formula  space group  method  result
Bi17W3O34  P1  r2SCAN+U+rVV10  lowest optical vibration 33 cm⁻¹
Cd2InMo3Se8  No. 166  r2SCAN meta-GGA  lowest optical vibration 60 cm⁻¹
BiScTe3  No. 160  r2SCAN+rVV10  lowest optical vibration 41 cm⁻¹; highest vibration at Γ, with the longitudinal shift 243 cm⁻¹
DyO8Rb3V2  No. 164  r2SCAN meta-GGA  lowest optical vibration 30 cm⁻¹; width of negative permittivity between 770 and 1250 cm⁻¹ 43.3 cm⁻¹
Ra2MnTiO5  Ima2  r2SCAN+U  lowest optical vibration 65 cm⁻¹
perovskite DyGaO3  -  r2SCAN+rVV10  lowest optical vibration 89 cm⁻¹; highest vibration at Γ, with the longitudinal shift 681 cm⁻¹; total width of the hyperbolic ranges 287 cm⁻¹; lowest polar vibration 171 cm⁻¹
CaMgF4  Cmc21  r2SCAN+rVV10  lowest optical vibration 78 cm⁻¹; highest vibration at Γ, with the longitudinal shift 674 cm⁻¹; total width of the hyperbolic ranges 458 cm⁻¹; lowest polar vibration 78 cm⁻¹
BiNaTe2  No. 141  r2SCAN+rVV10  lowest optical vibration -73 cm⁻¹; highest vibration at Γ, with the longitudinal shift 173 cm⁻¹
K3MnO3  No. 14  r2SCAN meta-GGA  lowest optical vibration 57 cm⁻¹
Bi3LaTe6  No. 11  r2SCAN+rVV10  lowest optical vibration 24 cm⁻¹; highest vibration at Γ, with the longitudinal shift 150 cm⁻¹
Fe7Ti5O18  P1  r2SCAN+U+rVV10  lowest optical vibration 118 cm⁻¹
O6Sc3V  No. 148  r2SCAN+U  lowest optical vibration 150 cm⁻¹
Ba3GaN3  No. 176  r2SCAN meta-GGA  lowest optical vibration 67 cm⁻¹; width of negative permittivity between 770 and 1250 cm⁻¹ 0 cm⁻¹
Mg5O6V  No. 12  r2SCAN+U  lowest optical vibration 269 cm⁻¹
Mg3O4V  No. 221  r2SCAN+U  lowest optical vibration 245 cm⁻¹
InS3Sm  No. 26  r2SCAN+rVV10  lowest optical vibration 72 cm⁻¹; highest vibration at Γ, with the longitudinal shift 358 cm⁻¹